TASK run on tetragonal scheelite bismuth orthovanadate, cadmium incorporated on the vanadium sublattice (Cd_V), 1 in 4 finished: net spin moment of the cell = 1 μB, largest spin moment on one atom = 0.237 μB
PBEsol+SOC run on MgZnS2 (P-4m2), Sb substituting for Zn, 1 in 8 finished: net spin moment of the cell = 0.944 μB, largest spin moment on one atom = 0.211 μB, largest orbital moment on one atom, in size = 0.005 μB
optB88-vdW run on Ba2LaRuO6 (R-3), nitrogen incorporated on the oxygen sublattice (N_O), 1 in 18 (remark: not the ground state) finished: net spin moment of the cell = 5.998 μB, largest spin moment on one atom = 1.863 μB
PBEsol run on HfZrV4 (F-43m), Mn substituting for Hf, 1 in 4 (remark: doubtful) finished: net spin moment of the cell = 0.402 μB